Computed values

Task: estimate the PBE+D3(BJ) result for a neutral vacancy on the selenium sublattice (next to 3 V) in Se₄TaV (space group P6̄m2, No. 187) (-0.8% biaxial (0001) strain, 24-atom supercell, elemental reference states).
Answer: formation energy E_f 2.06 eV

Task: estimate the DFT (PBE) result for a neutral vacancy on the nitrogen sublattice (site 5 of 6) in Al₅InN₆ (space group Cm, No. 8) (36-atom supercell, elemental reference states).
Answer: formation energy E_f 4.10 eV

Q: What does SevenNet-0+D3(BJ) (machine-learned potential) give for a neutral aluminum-on-indium antisite defect (site 1 of 2) in Al₂GaIn₂N₅ (space group R3m, No. 160) (30-atom supercell, elemental reference states)?
A: The formation energy E_f is -3.37 eV.

Q: What does r2SCAN meta-GGA give for a neutral silicon-on-carbon antisite defect in CSi₇ (space group P4̄m2, No. 115) (C-rich limit, 32-atom supercell)?
A: The formation energy E_f is -1.70 eV.

Q: What does DFT (PBEsol) give for a neutral Au-on-Bi antisite in Au2Bi (space group Fd-3m) (24-atom cell, Bi-rich) (remark: doubtful)?
A: The formation energy E_f is 1.12 eV.

Task: estimate the DFT (PBEsol) result for a neutral vacancy on the gallium sublattice (site 5 of 5) in As₅Ga₅InP (space group P3m1, No. 156) (36-atom supercell, elemental reference states) (remark: doubtful).
Answer: formation energy E_f 1.97 eV

Task: estimate the optB88-vdW result for a neutral vacancy on the oxygen sublattice (3-fold site) in monoclinic O₂Zr (space group P2₁/c, No. 14) (Zr-rich limit, 24-atom supercell) (remark: doubtful: it includes the strain energy of another functional's geometry).
Answer: formation energy E_f 0.98 eV

Task: estimate the DFT (PBEsol) result for a neutral vacancy on the hafnium sublattice (site 1 of 2) in Hf₄Ni₄PbSi₃ (space group P4̄3m, No. 215) (24-atom supercell, elemental reference states).
Answer: formation energy E_f 5.18 eV

Task: estimate the PBE+D3(BJ) result for a neutral vacancy on the nitrogen sublattice (site 6 of 6) in AlGaIn₄N₆ (space group P3m1, No. 156) (36-atom supercell, elemental reference states) (remark: doubtful: it includes the strain energy of another functional's geometry).
Answer: formation energy E_f 1.27 eV

Q: What does DFT (PBEsol) give for a neutral V interstitial in Zr2V2GeSi (space group P4mm) (24-atom cell, from the pure elements) (remark: doubtful)?
A: The formation energy E_f is 4.31 eV.

Task: estimate the SevenNet-l3i5 (machine-learned potential) result for a neutral vacancy on the scandium sublattice in rock-salt NSc (Sc-rich limit, 32-atom supercell).
Answer: formation energy E_f 8.38 eV

Task: estimate the PBEsol+D3(BJ) result for a neutral sulfur-on-tellurium antisite defect (site 2 of 2) in Mg₆S₃SeTe₂ (space group Pmm2, No. 25) (24-atom supercell, elemental reference states) (remark: doubtful: it includes the strain energy of another functional's geometry).
Answer: formation energy E_f -1.45 eV